Simulation summary

* Ag2HgSiTe4 (I-4): r²SCAN+rVV10 formation energy -0.10 eV/atom
* Fe3AlC (R-3m), (10-11) face: RPBE adsorption energy of N by RPBE -0.68 eV
* stannite-type CuZn2GaS4: r2SCAN bulk modulus 82 GPa
* Ca4N2HI (R-3m): r²SCAN+rVV10 density 3.44 g/cm³, energy above competing phases 21 meV/atom, cohesive energy 3.97 eV/atom